Computed values

PBEsol on HSE06 geometries predicts that Mo at the Ge position in rutile germanium dioxide (charge +1, spin 1/2, about D2h symmetry, nucleus: Mo with 6 O at 1.92 to 1.94 Å, part of the defect and with the most spin) (remark: transition-metal guests' couplings missed their lab check; the orbital term is left out, and may be large) has a ⁹⁵Mo Fermi-contact hyperfine constant of 30.7 MHz and a molybdenum-95 axial hyperfine coupling b (A∥ = a + 2b) of 32.2 MHz.
DD-PBE0 on HSE06 geometries gives Mo at the In position complexed with N at the O position in bixbyite indium oxide (#206) (charge +1, spin 1/2, on the In site with 6 O at a mean 2.19 Å, about C1 symmetry, nucleus: Mo with 1 N at 1.76 Å and 5 O at 1.99 to 2.21 Å, part of the defect and with the most spin) (remark: transition-metal guests' couplings missed their lab check; the orbital term is left out, and may be large) a ⁹⁵Mo Fermi-contact hyperfine constant of 104 MHz and a molybdenum-95 axial hyperfine coupling b (A∥ = a + 2b) of 32.3 MHz.
DD-PBE0 on HSE06 geometries gives Mo at the Zr position in monoclinic zirconia (#14) (charge +1, spin 1/2, about C1 symmetry, nucleus: Mo with 7 O at 1.88 to 2.31 Å, part of the defect and with the most spin) (remark: transition-metal guests' couplings missed their lab check; the orbital term is left out, and may be large) a ⁹⁵Mo Fermi-contact hyperfine constant of 85.4 MHz and a molybdenum-95 axial hyperfine coupling b (A∥ = a + 2b) of -34.7 MHz.